Simulation summary

According to PBEsol, NH₄At [P4̄3m] has a lowest zone-centre optic mode frequency (negative when imaginary) of 132.8 cm⁻¹.
At the PET-OMat-S (machine-learned potential) level, Y3AgAl3Ge2 [P-62m] shows a lowest zone-centre optic mode frequency (negative when imaginary) of 91.36 cm⁻¹.
At the SevenNet-l3i5 (machine-learned potential) level, V₅Cr₃ [P4/mmm] shows a lowest zone-centre optic mode frequency (negative when imaginary) of 83.72 cm⁻¹.
At the PBEsol level, HfTiNiSi₂ [I4̄m2] shows a lowest zone-centre optic mode frequency (negative when imaginary) of 67.85 cm⁻¹.
According to PBEsol, MgBeSn2As4 [I-4] has a lowest zone-centre optic mode frequency (negative when imaginary) of 64.66 cm⁻¹.
According to PET-OMat-S (machine-learned potential), TiVGe [I4/mmm] has a lowest zone-centre optic mode frequency (negative when imaginary) of 120.1 cm⁻¹.
At the PBEsol level, Na₂BaSiSe₄ [I4̄2m] shows a lowest zone-centre optic mode frequency (negative when imaginary) of 56.33 cm⁻¹.
At the SOGGA level, Co₃Zn [P4/mmm] shows a lowest zone-centre optic mode frequency (negative when imaginary) of 149.3 cm⁻¹.
At the PET-MAD-S 1.6 (machine-learned potential) level, ordered Hg₀.₂₅Zn₀.₇₅S₀.₂₅Se₀.₇₅ [Cm] shows a lowest zone-centre optic mode frequency (negative when imaginary) of 27.98 cm⁻¹.
At the PBEsol level, CaLa₂Ru [C2/m] shows a lowest zone-centre optic mode frequency (negative when imaginary) of 39.09 cm⁻¹.
According to PBEsol, AuCuSi [F4̄3m] has a lowest zone-centre optic mode frequency (negative when imaginary) of 131.1 cm⁻¹.
According to MACE-MPA-0 (machine-learned potential), MgLaGa₂Al [I4̄m2] has a lowest zone-centre optic mode frequency (negative when imaginary) of 81.58 cm⁻¹.